monoclinic ZrO2 (space group P21/c), Si on Zr's site next to interstitial O, charge +1, spin 1/2, about C1 symmetry, nucleus: Zr with 8 O at 2.04 to 2.71 Å, 2.71 Å from the atom with the most spin
functional: DD-PBE0 on HSE06 geometries
remark: the isotropic part is numerically unsure by about 3 MHz; the isotropic part lacks core polarization
isotropic component of the ⁹¹Zr hyperfine tensor: 2.57 MHz